Simulation summary

the gas-phase dissociation ZrF4(C2H4) → ZrF4 + C2H4
functional: B2GP-PLYP-D3(BJ)//ωB97X-D3(BJ)
remark: not checked against measurements
bond dissociation energy at 0 K: 0.35 eV

F atom loss from gaseous GaF2 to form GaF
functional: B2GP-PLYP-D3(BJ)//ωB97X-D3(BJ)
remark: not checked against measurements
bond dissociation energy at 0 K: 2.92 eV

Br atom loss from gaseous IrBr4 to form IrBr3
functional: CCSD(T)//ωB97X-D3(BJ)
remark: not checked against measurements; a ground state's spin is unsure
bond dissociation energy at 0 K: 1.75 eV

gas-phase dissociation 4-MeC6H4NH2 → C6H6N (SMILES Nc1cc[c]cc1) + CH3, parent molecule: 4-methylaniline
functional: B2GP-PLYP-D3(BJ)//ωB97X-D3(BJ)
remark: not checked against measurements
bond dissociation energy at 0 K: 4.41 eV

the gas-phase dissociation GeMe3(SiH3) → GeMe3 + SiH3
functional: r2SCAN-D4//ωB97X-D3(BJ)
remark: not checked against measurements
bond dissociation energy at 0 K: 2.96 eV

the gas-phase dissociation ZrF2(NMe2)2 → ZrF2(NMe2) + NMe2
functional: B2GP-PLYP-D3(BJ)//ωB97X-D3(BJ)
remark: not checked against measurements
bond dissociation energy at 0 K: 3.84 eV

F atom loss from gaseous AsFBr2 to form AsBr2
functional: CCSD(T)//ωB97X-D3(BJ)
remark: not checked against measurements
bond dissociation energy at 0 K: 4.44 eV

gas-phase dissociation MoF5(SMe) → MoF4(SMe) + F
functional: ωB97M-V//ωB97X-D3(BJ)
remark: not checked against measurements
bond dissociation energy at 0 K: 2.89 eV

gas-phase dissociation n-C4F9 → C2F5 + C2F4, parent molecule: nonafluorobutyl radical
functional: B2GP-PLYP-D3(BJ)//ωB97X-D3(BJ)
remark: not checked against measurements
bond dissociation energy at 0 K: 1.53 eV

the gas-phase dissociation Sb(vinyl) → Sb + C2H3
functional: ωB97M-V//ωB97X-D3(BJ)
remark: not checked against measurements
bond dissociation energy at 0 K: 2.51 eV

gas-phase dissociation Si(vinyl)Cl → Si(vinyl) + Cl
functional: CCSD(T)//ωB97X-D3(BJ)
remark: not checked against measurements
bond dissociation energy at 0 K: 4.50 eV

bond scission in a free RuI(CO)4 molecule to form RuI(CO)3 and CO
functional: r2SCAN-D4//ωB97X-D3(BJ)
remark: not checked against measurements
bond dissociation energy at 0 K: 1.39 eV

O atom loss from gaseous SeO2Cl to form SeOCl
functional: ωB97M-V//ωB97X-D3(BJ)
remark: not checked against measurements
bond dissociation energy at 0 K: 2.29 eV

bond scission in a free BH2(OH) molecule to form BH2 and OH
functional: PBE0-D3(BJ)//ωB97X-D3(BJ)
remark: not checked against measurements
bond dissociation energy at 0 K: 6.34 eV

bond scission in a free Zr(NH2)2 molecule to form Zr(NH2) and NH2
functional: CCSD(T)//ωB97X-D3(BJ)
remark: not checked against measurements; a ground state's spin is unsure
bond dissociation energy at 0 K: 4.20 eV

H atom loss from gaseous AsH(CF3) to form As(CF3)
functional: r2SCAN-D4//ωB97X-D3(BJ)
remark: not checked against measurements
bond dissociation energy at 0 K: 2.94 eV

the gas-phase dissociation CBr2 → CBr + Br
functional: CCSD(T)//ωB97X-D3(BJ)
remark: not checked against measurements
bond dissociation energy at 0 K: 2.64 eV

I atom loss from gaseous CH2ClI to form CH2Cl
functional: r2SCAN-D4//ωB97X-D3(BJ)
remark: not checked against measurements
bond dissociation energy at 0 K: 1.93 eV

bond scission in a free InF(OH) molecule to form InF and OH
functional: ωB97M-V//ωB97X-D3(BJ)
remark: not checked against measurements
bond dissociation energy at 0 K: 1.49 eV

gas-phase dissociation InCl(NMe3) → In(NMe3) + Cl
functional: r2SCAN-D4//ωB97X-D3(BJ)
remark: not checked against measurements
bond dissociation energy at 0 K: 4.61 eV

gas-phase dissociation Ir(C5Me5)(CO)2 → Ir(CO)2 + C5Me5
functional: B2GP-PLYP-D3(BJ)//ωB97X-D3(BJ)
remark: not checked against measurements
bond dissociation energy at 0 K: 4.58 eV

the gas-phase dissociation W(C2Me2)(CO)4 → W(CO)4 + MeC≡CMe, C2Me2: 2-butyne
functional: PBE0-D3(BJ)//ωB97X-D3(BJ)
remark: not checked against measurements
bond dissociation energy at 0 K: 2.53 eV

gas-phase dissociation MoO2Cl2(py) → MoO2Cl2 + pyridine, py: pyridine
functional: ωB97M-V//ωB97X-D3(BJ)
remark: not checked against measurements
bond dissociation energy at 0 K: 0.78 eV

F atom loss from gaseous ZnFBr to form ZnBr
functional: B2GP-PLYP-D3(BJ)//ωB97X-D3(BJ)
remark: not checked against measurements
bond dissociation energy at 0 K: 5.08 eV

dissociation of gaseous AsH into As and H atoms
functional: B2GP-PLYP-D3(BJ)//ωB97X-D3(BJ)
remark: not checked against measurements
bond dissociation energy at 0 K: 2.68 eV

gas-phase dissociation SiMe(OMe)3 → Si(OMe)3 + CH3
functional: PBE0-D3(BJ)//ωB97X-D3(BJ)
remark: not checked against measurements
bond dissociation energy at 0 K: 3.99 eV

gas-phase dissociation TaF5(NMe3) → TaF5 + NMe3
functional: r2SCAN-D4//ωB97X-D3(BJ)
remark: not checked against measurements
bond dissociation energy at 0 K: 1.38 eV

the gas-phase dissociation TaO2Cl → TaOCl + O
functional: PBE0-D3(BJ)//ωB97X-D3(BJ)
remark: not checked against measurements; a ground state's spin is unsure; lacks the spin-orbit correction
bond dissociation energy at 0 K: 6.85 eV

the gas-phase dissociation RhF2 → RhF + F
functional: r2SCAN-D4//ωB97X-D3(BJ)
remark: not checked against measurements; an electronic state is unsure
bond dissociation energy at 0 K: 4.61 eV

separation of gas-phase Ag(N2) into neutral Ag and N2 fragments
functional: B2GP-PLYP-D3(BJ)//ωB97X-D3(BJ)
remark: not checked against measurements
bond dissociation energy at 0 K: 0.02 eV

the gas-phase dissociation InMe(SMe) → In(SMe) + CH3
functional: ωB97M-V//ωB97X-D3(BJ)
remark: not checked against measurements
bond dissociation energy at 0 K: 0.90 eV

gas-phase dissociation MoCp(NO) → MoCp + NO
functional: r2SCAN-D4//ωB97X-D3(BJ)
remark: not checked against measurements; a ground state's spin is unsure
bond dissociation energy at 0 K: 3.77 eV